Computed values

Ba4P2IBr (P2/m, monoclinic) was studied in HSE06, where its heat of formation equals -1.72 eV atom⁻¹. Pb2HgSSe2 (Imm2, orthorhombic) was studied in PBEsol, where its heat of formation equals -0.37 eV atom⁻¹. CrCu5 (Cmmm, orthorhombic) was studied in r2SCAN+rVV10 (remark: not the ground state), where its heat of formation equals 0.11 eV atom⁻¹. CsRbK2ZnAs2 (R3m) was studied in SCAN+rVV10 (remark: doubtful: it includes the strain energy of another functional's geometry), where its heat of formation equals -0.53 eV atom⁻¹. CaSiN2 (I-42d, tetragonal) was studied in PBEsol, where its heat of formation equals -1.39 eV atom⁻¹. Within PBEsol, Pb2HgSeS2 (C2/c, monoclinic) is found to have a heat of formation of -0.38 eV atom⁻¹. RbMgBiBr6 (P312, trigonal) was studied in LDA (remark: doubtful: it relaxed to a cell whose proportions differ from the given one's by over 8%), where its heat of formation equals -1.50 eV atom⁻¹. Sc2NS (P63/mmc) was studied in r2SCAN, where its heat of formation equals -2.15 eV atom⁻¹. Within r2SCAN+D3(BJ), CaBiBO4 (C2/m, monoclinic) (remark: doubtful: it includes the strain energy of another functional's geometry) is found to have a heat of formation of -2.39 eV atom⁻¹. Within GAM, Ga6P3AsSb2 (P3m1, trigonal) is found to have a heat of formation of -0.21 eV atom⁻¹. Li2CdSnS4 (I-42m) was studied in PBEsol, where its heat of formation equals -0.87 eV atom⁻¹. Sc2S (P6_3mc, hexagonal) was studied in HSE06, where its heat of formation equals -1.36 eV atom⁻¹. Within PBEsol, Ag2InScSe3S (P1, triclinic) is found to have a heat of formation of -0.67 eV atom⁻¹. NaLuRuH6 (F-43m) was studied in r2SCAN+D3(BJ)-ATM, where its heat of formation equals -0.59 eV atom⁻¹. KPt2As2 (I4/mmm) was studied in r2SCAN, where its heat of formation equals -0.48 eV atom⁻¹. Within HSE06, Sn2TiTe6 (C2/m) (remark: doubtful: it includes the strain energy of another functional's geometry) is found to have a heat of formation of -0.28 eV atom⁻¹.